Simulation summary

Task: estimate the DFT-PBEsol result for niobium atoms randomly occupying aluminum lattice sites in cubic Al (space group #225) (defect-to-lattice-site ratio 5.8:100).
Answer: typical spacing from one niobium atom to the closest other niobium atom 3.51 Å, typical nearest-neighbor distance from Nb to Al 2.78 Å and typical spacing from one aluminum atom to the closest other aluminum atom 2.80 Å